Computed values

r²SCAN gives CaCr2O4 in Fd-3m, cubic (NSP calculation) (remark: doubtful: it includes the strain energy of another functional's geometry) an energy relative to the FM-initialized state of 2452 meV per Cr atom.

r²SCAN predicts that HfTa3Cr2C6 in C2 (no spin) (remark: doubtful: it includes the strain energy of another functional's geometry) has an energy relative to the FM-initialized state of 865.6 meV per Cr atom.

AM05 predicts that Cr2CN in R-3m, rhombohedral (NSP calculation) (remark: doubtful: it includes the strain energy of another functional's geometry) has an energy relative to the FM-initialized state of 59.16 meV per Cr atom.

PBE0 gives CrTaO4 in I41md, tetragonal (NSP calculation) (remark: doubtful: it includes the strain energy of another functional's geometry) an energy relative to the FM-initialized state of 3398 meV per Cr atom.